A C atom (in C10H14IrO4; bonded to O and 2 C; one of 4 alike) of the adsorbed product of the step O-H* + Ir(acac)3 → O-Ir(acac)2* + Hacac on OH-terminated m-HfO$_{2}$($\bar{1}$11) (terminal OH: 2.3 nm⁻², bridging OH: 2.3 nm⁻²) (surface concentration Γ = 0.76 nm⁻²) was studied in r²SCAN on r²SCAN+rVV10 geometries (remark: the product may have lower forms; less sure, as electrons probably drifted into a level that the hole pulls down), where its Bader charge of C (with the core hole, counting its charge) equals -0.39 e and its adsorbate's gain of Bader electrons with the core hole (which overstates the charge transfer) equals 0.21. Within r²SCAN on r²SCAN+rVV10 geometries, a C atom (in C2F2; bonded to F and C, and to N of the surface) of reacted hexafluorobutadiene (split into C2F3 (on N and Si), C2F2 (on N and Si) and F (on Si)) on bare β-Si3N4(0001) (coverage 0.67 per nm²) (remark: the surface is metastable, as it has a lower form; other products may be lower) is found to have a Bader charge of C (ground state) of 0.87 e, a Bader charge of C (with the core hole, counting its charge) of -0.11 e and an adsorbate's gain of Bader electrons with the core hole (which overstates the charge transfer) of 0.92. A C atom (in C2H5Zn; bonded to 3 H and C) of reacted ZnEt2 (split into C2H5Zn (on Ta) and C2H5 (on Ta)) on pristine tantalum (110) substrate (surface concentration Γ = 0.81 nm⁻²) was studied in r²SCAN on r²SCAN+rVV10 geometries (remark: other products may be lower; a charge-transfer final state, so the main line may lie higher), where its Bader charge of C (with the core hole, counting its charge) equals -1.09 e and its adsorbate's gain of Bader electrons with the core hole (which overstates the charge transfer) equals 0.56. Sc replacing Si adjacent to an interstitial O atom in 4H-carborundum (4H structure, charge state -3, at the silicon site coordinated by 4 carbon atoms at 1.88 to 1.89 Å) was studied in r2SCAN, where its Bader charge of C (one atom 3.5 Å from the defect's centre) equals -2.73 e, its Bader charge of Si (one atom 3.9 Å from the defect's centre) equals 2.73 e and its Bader charge of C (one atom 4.1 Å from the defect's centre) equals -2.72 e. A C atom (in a molecule with no bond to the surface; bonded to 3 H and C) of intact adsorbed BuOH on (101)-oriented α-cristobalite SiO$_{2}$ with surface concentrations of 2.4 × 10¹⁴ OSi(CH3)3/cm² and 2.4 × 10¹⁴ OH/cm² (surface concentration Γ = 0.61 nm⁻²) was studied in r²SCAN on r²SCAN+rVV10 geometries (remark: one of several forms of this termination), where its Bader charge of C (ground state) equals 0.04 e, its Bader charge of C (with the core hole, counting its charge) equals -1.11 e and its adsorbate's gain of Bader electrons with the core hole (which overstates the charge transfer) equals 0.05. A C atom (in a molecule with no bond to the surface; bonded to 3 H and Si; one of 3 alike) of intact adsorbed SiMe3(OMe) on Si(100)-(2×1) with one OH and one H coadsorbed on each dimer in a non-alternating arrangement along the row (surface concentration Γ = 0.85 nm⁻²) was studied in r²SCAN on r²SCAN+rVV10 geometries (remark: the surface is metastable, as it has a lower form), where its Bader charge of C (ground state) equals -0.69 e, its Bader charge of C (with the core hole, counting its charge) equals -1.40 e, its adsorbate's gain of Bader electrons with the core hole (which overstates the charge transfer) equals 0.05 and its range of the initial-state C 1s shifts over the like atoms (highest less lowest) equals 0.34 eV. Within r²SCAN on r²SCAN+rVV10 geometries, a C atom (in C2H6Al; bonded to 3 H and Al; one of 2 alike) of reacted AlMe3 (split into C2H7AlO (with OH from the slab, with no bond to the surface) and CH3 (on Si)) on Si$_{0.5}$Ge$_{0.5}$(100) with every Si–Ge dimer saturated by OH (on Si) and H (on Ge), adjacent dimers in a row oppositely oriented (surface concentration Γ = 0.82 nm⁻²) (remark: one random arrangement of the alloy; other products may be lower) is found to have a Bader charge of C (ground state) of -0.73 e, a Bader charge of C (with the core hole, counting its charge) of -1.38 e, an adsorbate's gain of Bader electrons with the core hole (which overstates the charge transfer) of 0.15 and a range of the initial-state C 1s shifts over the like atoms (highest less lowest) of 0.12 eV.